First-principles data

According to DFT (r2SCAN), Hf5O2N5 (Cm) has a wavelength of the dip in reflectivity of 510 nm and a reflectivity at the bottom of the spectral dip of 17 %.
According to DFT (r2SCAN), monoclinic Ag2Al (P21/m) has a wavelength of the dip in reflectivity of 460 nm and a reflectivity at the bottom of the spectral dip of 63 %.
At the DFT (r2SCAN) level, ErCu2Si2 (I4/mmm) shows a wavelength of the dip in reflectivity of 510 nm and a reflectivity at the bottom of the spectral dip of 44 %.
At the DFT (r2SCAN) level, tetragonal CaMgIrGe2 (I-4m2) shows a wavelength of the dip in reflectivity of 660 nm and a reflectivity at the bottom of the spectral dip of 40 %.
According to DFT (r2SCAN), monoclinic MgAgGa3 (P21/m) has a wavelength of the dip in reflectivity of 580 nm and a reflectivity at the bottom of the spectral dip of 74 %.
According to DFT (r2SCAN), tetragonal Ca2AgGe2 (P4/mbm) has a wavelength of the dip in reflectivity of 410 nm and a reflectivity at the bottom of the spectral dip of 36 %.
According to DFT (r2SCAN), cubic NbFe4Ag (F-43m) has a wavelength of the dip in reflectivity of 460 nm and a reflectivity at the bottom of the spectral dip of 49 %.
According to DFT (r2SCAN), monoclinic Sc6PdAs2S3 (C2/m) has a wavelength of the dip in reflectivity of 400 nm and a reflectivity at the bottom of the spectral dip of 30 %.